Calculated properties

crystal; symmetry; method; remark; result
RuSb; Pnma, no. 62; DFT-r2SCAN; not checked against measurements; "squared Drude plasma frequency (ħω_p)² along a 9.85 eV²; squared Drude plasma frequency (ħω_p)² along b 20.9 eV²; squared Drude plasma frequency (ħω_p)² along c 12.9 eV²"
α-titanium; P6₃/mmc, no. 194; DFT-PBEsol; "not checked against measurements; the lattice has imaginary phonons at 295 K in one or more functionals"; "squared Drude plasma frequency (ħω_p)² along a 15.3 eV²; squared Drude plasma frequency (ħω_p)² along c 16.2 eV²"
titanium tin carbide MAX phase; -; DFT-PBEsol; not checked against measurements; "squared Drude plasma frequency (ħω_p)² along a 25.2 eV²; squared Drude plasma frequency (ħω_p)² along c 10.9 eV²"
CsCl-type MgRh; Pm-3m; RPBE; not checked against measurements; square of the Drude plasma energy, (ħω_p)² 44.0 eV²
Pd₂B; Pnnm, no. 58; DFT-PBEsol; not checked against measurements; "squared Drude plasma frequency (ħω_p)² along a 34.4 eV²; squared Drude plasma frequency (ħω_p)² along b 47.9 eV²; squared Drude plasma frequency (ħω_p)² along c 16.1 eV²"
Al₂NiSc; Cmcm, no. 63; RPBE; not checked against measurements; "squared Drude plasma frequency (ħω_p)² along a 20.8 eV²; squared Drude plasma frequency (ħω_p)² along b 14.0 eV²; squared Drude plasma frequency (ħω_p)² along c 8.74 eV²"